{"compound": "BaSrAu2Si2", "space_group": "P-6m2", "system": "1 + 1 superlattice", "method": "WC", "enthalpy of formation [eV/atom]": -0.64}
{"compound": "orthorhombic Ag5 Pd5 Sn2", "space_group": "No. 47", "system": "superlattice with a 1 + 1 repeat", "method": "DFT (PBEsol)", "enthalpy of formation [eV/atom]": -0.23}
{"compound": "trigonal Ag3 In1 Mg2", "space_group": "No. 164", "method": "DFT (PBEsol)", "enthalpy of formation [eV/atom]": -0.21}
{"compound": "triclinic Mg1 Mn1 Mo2 O8", "space_group": "No. 2", "system": "superlattice with a 2 + 2 repeat", "method": "DFT (r2SCAN)", "remark": "not the ground state", "enthalpy of formation [eV/atom]": -2.37}
{"compound": "FeCl2 (iron dichloride)", "system": "sheet", "method": "r²SCAN+rVV10", "enthalpy of formation [eV/atom]": -1.06}
{"compound": "orthorhombic Mn1 Rh2 Y2", "space_group": "No. 71", "method": "DFT (PBEsol)", "enthalpy of formation [eV/atom]": -0.53}
{"compound": "orthorhombic Bi1 Ge1 S2 Sc1 Te2", "space_group": "No. 44", "system": "superlattice with a 3 + 3 repeat", "method": "DFT (r2SCAN)", "enthalpy of formation [eV/atom]": -0.64}
{"compound": "tetragonal Fe3 Ni1 Pt4", "space_group": "No. 139", "method": "rVV10", "enthalpy of formation [eV/atom]": -0.17}